Simulation summary

1. Pt3S8Sn, neutral antisite Pt on the S sublattice (site 1 of 4) in a sheet, cell size N_atoms = 36: HSE06 (remark: doubtful) electron affinity (EA) 4.52 eV